Si-doped InSb (F-43m, 9.0×10²⁰ cm⁻³, 6.25% of In sites substituted), periodic dopant array, charge state q = 0, cell fixed to the undoped r2SCAN+rVV10 lattice, no SOC; r2SCAN (remark: not checked against measurements; the sampled k-points may miss some valleys); Fermi level above the conduction band edge (undoped host with as many electrons in jellium): 1.076 eV
Se-doped BP (F-43m, 6.25% of P sites substituted, 2.7×10²¹ cm⁻³), periodically repeated neutral dopants, lattice constants fixed at the undoped r2SCAN values, no SOC; HSE06 on r2SCAN geometries (remark: not checked against measurements); Fermi level above the conduction band edge: 0.467 eV
Se-doped GaSb (F-43m, 2.7×10²⁰ cm⁻³, 1.56% of Sb sites substituted), periodic dopant array, charge state q = 0, cell fixed to the undoped r2SCAN+rVV10 lattice, no SOC; r2SCAN (remark: not checked against measurements; the sampled k-points may miss some valleys); Fermi level above the conduction band edge: 0.614 eV
Si-doped AlP (F-43m, 7.6×10²⁰ cm⁻³, 3.12% of Al sites substituted), periodically repeated neutral dopants, lattice constants fixed at the undoped r2SCAN values, no SOC; TASK on r2SCAN geometries (remark: not checked against measurements); Fermi level above the conduction band edge (undoped host with as many electrons in jellium): 0.376 eV
Al-doped Zn2SnO4 (P4122), 12.5% Al_Zn, 3.1×10²¹ cm⁻³, periodic neutral impurity centers, 6 O in the first coordination shell, pristine r2SCAN lattice vectors, non-SOC calculation; TASK on r2SCAN geometries (remark: not checked against measurements); Fermi level above the conduction band edge (undoped host with as many electrons in jellium): 1.843 eV
MgZnO2, Pmc2₁ phase, with 3.12% of O replaced by Cl (1.3 × 10^21 cm^-3), ordered alloy, periodic array of neutral dopants, site beside 2 Mg and 2 Zn, at the undoped r2SCAN lattice, site symmetry m, no spin-orbit coupling; TASK on r2SCAN geometries (remark: not checked against measurements; another form is close in energy, and other methods may prefer it); Fermi level above the conduction band edge (undoped host with as many electrons in jellium): 1.032 eV
MgZnO2, Pmc2₁ phase, with 12.5% of Mg replaced by Nb (2.6 × 10^21 cm^-3), chemically ordered alloy, periodic neutral impurities, r2SCAN lattice of the undoped host, spin-orbit coupling neglected; r2SCAN (remark: not checked against measurements); Fermi level above the conduction band edge (undoped host with as many electrons in jellium): 1.576 eV
BP (F-43m) with C on 6.25% of the B sites (2.7×10²¹ cm⁻³), periodic array of neutral dopants, at the undoped r2SCAN lattice, no spin-orbit coupling; LAK on r2SCAN geometries (remark: not checked against measurements); Fermi level above the conduction band edge (undoped host with as many electrons in rigid bands): 0.460 eV; density of states at the Fermi level (undoped host with as many electrons in rigid bands): 9.4e+21 per eV per cm³
Zn2SnO4 (P4122) with W on 3.12% of the Zn sites (7.7×10²⁰ cm⁻³), periodic array of neutral dopants, site beside 6 O, at the undoped r2SCAN lattice, site symmetry 2, no spin-orbit coupling; TASK on r2SCAN geometries (remark: not checked against measurements); Fermi level above the conduction band edge: 0.873 eV
S-doped GaP (F-43m, 3.9×10²⁰ cm⁻³, 1.56% of P sites substituted), periodically repeated neutral dopants, lattice constants fixed at the undoped r2SCAN values, no SOC; TASK on r2SCAN geometries (remark: not checked against measurements; the sampled k-points may miss some valleys); Fermi level above the conduction band edge: 0.140 eV
Br-doped ZnSe (F-43m, 6.25% of Se sites substituted, 1.4×10²¹ cm⁻³), periodically repeated neutral dopants, lattice constants fixed at the undoped r2SCAN values, no SOC; LAK on r2SCAN geometries (remark: not checked against measurements; the sampled k-points may miss some valleys); Fermi level above the conduction band edge: 1.227 eV
Sn-doped AlP (F-43m, 7.6×10²⁰ cm⁻³, 3.12% of Al sites substituted), periodically repeated neutral dopants, lattice constants fixed at the undoped r2SCAN values, no SOC; r2SCAN (remark: not checked against measurements); Fermi level above the conduction band edge (undoped host with as many electrons in rigid bands): 0.352 eV; density of states at the Fermi level (undoped host with as many electrons in rigid bands): 3.8e+21 per eV per cm³
InN (space group P63mc) with 2.78% Si occupancy of the In sites (8.9×10²⁰ Si atoms per cm³), periodically repeated neutral dopants, lattice constants fixed at the undoped r2SCAN values, no SOC; r2SCAN (remark: not checked against measurements); Fermi level above the conduction band edge (undoped host with as many electrons in jellium): 1.585 eV
Si3Ge (space group P-4m2) in which Bi replaces 1.56% of the Ge atoms (1.9×10²⁰ cm⁻³), chemically ordered alloy, periodic neutral impurities, r2SCAN lattice of the undoped host, spin-orbit coupling neglected; LAK on r2SCAN geometries (remark: not checked against measurements); Fermi level above the conduction band edge (undoped host with as many electrons in rigid bands): 0.202 eV; density of states at the Fermi level (undoped host with as many electrons in rigid bands): 2.4e+21 per eV per cm³
Te-doped BP (F-43m, 6.7×10²⁰ cm⁻³, 1.56% of P sites substituted), periodically repeated neutral dopants, lattice constants fixed at the undoped r2SCAN values, no SOC; HSE06 on r2SCAN geometries (remark: not checked against measurements); Fermi level above the conduction band edge (undoped host with as many electrons in jellium): 0.201 eV
wurtzite-phase CdSe (P6_3mc) with an Al concentration of 2.4×10²⁰ cm⁻³ (1.39% of the Cd sites), periodic dopant array, charge state q = 0, cell fixed to the undoped r2SCAN+rVV10 lattice, no SOC; r2SCAN (remark: not checked against measurements); Fermi level above the conduction band edge (undoped host with as many electrons in rigid bands): 0.813 eV; density of states at the Fermi level (undoped host with as many electrons in rigid bands): 6.7e+20 per eV per cm³
O-site-doped InGaZnO4 (R3m, H/(H + O) = 1 at.%, N_H = 4.9×10²⁰ cm⁻³), Ga and Zn separated into different layers, periodic neutral dopants, 1Ga+3Zn neighbor site, undoped r2SCAN lattice parameters, w/o SOC; LAK on r2SCAN geometries (remark: not checked against measurements); Fermi level above the conduction band edge (undoped host with as many electrons in jellium): 0.763 eV
Nb:MgZnO2 (Pmc2₁) at [Nb] = 6.6×10²⁰ cm⁻³, i.e. 3.12% of the Zn sites, chemically ordered alloy, periodic neutral impurities, r2SCAN lattice of the undoped host, spin-orbit coupling neglected; r2SCAN (remark: not checked against measurements); Fermi level above the conduction band edge (undoped host with as many electrons in rigid bands): 0.752 eV; density of states at the Fermi level (undoped host with as many electrons in rigid bands): 1.6e+21 per eV per cm³
Ge-doped BAs (F-43m, 6.25% of B sites substituted, 2.3×10²¹ cm⁻³), periodically repeated neutral dopants, lattice constants fixed at the undoped r2SCAN values, no SOC; r2SCAN (remark: not checked against measurements; the Fermi level is uncertain); Fermi level above the conduction band edge: 0.437 eV
P63mc ZnO containing 1.2×10²¹ cm⁻³ of Ge_Zn substitutional defects (2.78% of Zn sites), regular array of uncharged dopant atoms, r2SCAN-optimized cell of the undoped host, site point group 3m, spin-orbit effects omitted; r2SCAN (remark: not checked against measurements; another form is close in energy, and other methods may prefer it); Fermi level above the conduction band edge (undoped host with as many electrons in rigid bands): 1.677 eV; density of states at the Fermi level (undoped host with as many electrons in rigid bands): 3.1e+21 per eV per cm³
Se-site-doped 2H-WSe2 (P63/mmc) with an atomic ratio Br/(Se + Br) of 2.08% (6.7×10²⁰ cm⁻³), non-SOC calculation, bulk layered phase, ordered array of charge-neutral dopants, undoped lattice constants from r2SCAN+rVV10; r2SCAN on r2SCAN+rVV10 geometries (remark: not checked against measurements); Fermi level above the conduction band edge (undoped host with as many electrons in rigid bands): 0.159 eV; density of states at the Fermi level (undoped host with as many electrons in rigid bands): 6.8e+21 per eV per cm³
P-4m2 InAlP2 doped with 1.4×10²¹ cm⁻³ Si (12.5% of the In sites), chemically ordered alloy, periodic neutral impurities, r2SCAN lattice of the undoped host, spin-orbit coupling neglected; LAK on r2SCAN geometries (remark: not checked against measurements; the Fermi level is uncertain; the sampled k-points may miss some valleys); Fermi level above the conduction band edge: 0.339 eV
R3m InGaZnO4 with 11.1% of the Zn atoms replaced by As (1.4×10²¹ cm⁻³), Ga/Zn layered crystal (distinct Ga and Zn layers), neutral dopant superlattice, pristine r2SCAN lattice constants, dopant site symmetry 1, without spin-orbit coupling; LAK on r2SCAN geometries (remark: not checked against measurements; another form is close in energy, and other methods may prefer it); Fermi level above the conduction band edge (undoped host with as many electrons in rigid bands): 1.309 eV; density of states at the Fermi level (undoped host with as many electrons in rigid bands): 2.1e+21 per eV per cm³
GaP (F-43m) with Si on 1.56% of the Ga sites (3.9×10²⁰ cm⁻³), periodic array of neutral dopants, at the undoped r2SCAN lattice, no spin-orbit coupling; r2SCAN (remark: not checked against measurements; the sampled k-points may miss some valleys); Fermi level above the conduction band edge: 0.131 eV
cubic SrTiO3 (Pm-3m) with La on 6.25% of the Sr sites (1.0×10²¹ cm⁻³), periodic array of neutral dopants, at the undoped r2SCAN lattice, no spin-orbit coupling; TASK on r2SCAN geometries (remark: not checked against measurements; forms that distort the whole host were lower); Fermi level above the conduction band edge (undoped host with as many electrons in rigid bands): 0.137 eV; density of states at the Fermi level (undoped host with as many electrons in rigid bands): 1.5e+22 per eV per cm³
wurtzite-phase CdS (P6_3mc) with an I concentration of 2.8×10²⁰ cm⁻³ (1.39% of the S sites), periodic dopant array, charge state q = 0, cell fixed to the undoped r2SCAN+rVV10 lattice, no SOC; r2SCAN (remark: not checked against measurements); Fermi level above the conduction band edge (undoped host with as many electrons in jellium): 0.680 eV
Si-doped AlAs (F-43m, 3.4×10²⁰ cm⁻³, 1.56% of Al sites substituted), periodically repeated neutral dopants, lattice constants fixed at the undoped r2SCAN values, no SOC; r2SCAN (remark: not checked against measurements); Fermi level above the conduction band edge: 0.198 eV
Ia-3 phase of In2O3 in which selenium substitutes for 6.25% of the indium atoms (1.9×10²¹ dopants per cm³), uncharged dopants in a regular array, each next to 6 oxygen atoms, r2SCAN lattice as before doping, point symmetry 1 at the dopant, SOC ignored; HSE06 on r2SCAN geometries (remark: not checked against measurements; another form is close in energy, and other methods may prefer it); Fermi level above the conduction band edge (undoped host with as many electrons in rigid bands): 1.708 eV; density of states at the Fermi level (undoped host with as many electrons in rigid bands): 2.3e+21 per eV per cm³
AlP (F-43m) with S on 1.56% of the P sites (3.8×10²⁰ cm⁻³), periodic array of neutral dopants, at the undoped r2SCAN lattice, no spin-orbit coupling; HSE06 on r2SCAN geometries (remark: not checked against measurements); Fermi level above the conduction band edge: 0.237 eV
3C-SiC (F-43m) with Se on 3.12% of the Si sites (1.5×10²¹ cm⁻³), periodic array of neutral dopants, at the undoped r2SCAN lattice, site symmetry -43m, no spin-orbit coupling; LAK on r2SCAN geometries (remark: not checked against measurements; another form is close in energy, and other methods may prefer it; the Fermi level is uncertain); Fermi level above the conduction band edge: 0.811 eV
ZnO (space group P63mc) with 1.39% B occupancy of the Zn sites (5.9×10²⁰ B atoms per cm³), periodically repeated neutral dopants, lattice constants fixed at the undoped r2SCAN values, no SOC; LAK on r2SCAN geometries (remark: not checked against measurements); Fermi level above the conduction band edge: 0.827 eV
cubic SrTiO3 (Pm-3m) with Nb on 6.25% of the Ti sites (1.0×10²¹ cm⁻³), periodic array of neutral dopants, at the undoped r2SCAN lattice, no spin-orbit coupling; HSE06 on r2SCAN geometries (remark: not checked against measurements; forms that distort the whole host were lower); Fermi level above the conduction band edge (undoped host with as many electrons in jellium): 0.178 eV